First-principles data

With transition-state theory on optB88-vdW//r2SCAN+rVV10, we obtain for the reaction [CHO2]* + HfCl4 → Cl* + [CHO2]HfCl3 at a full inhibitor layer of HCOOH (bound by HCOOH + OH* → CHO2* + H2O; 4.1 per nm²) on non-crystalline SiO$_{2}$ with 4.1 surface OH groups per square nanometer (10 Pa gas pressure, 1.45 nm² cell) (remark: not checked against measurements; from a constrained structure, not a true saddle; one patch of a glass that a learned potential made; the slab has a lower form; with estimated vibrations) a base-10 logarithm of the per-site net rate in s⁻¹ at 150 °C, assuming no competing reactions of -2.7, a base-10 logarithm of the per-site net rate in s⁻¹ at 250 °C, assuming no competing reactions of -1.3 and a base-10 logarithm of the per-site net rate in s⁻¹ at 350 °C, assuming no competing reactions of -1.2.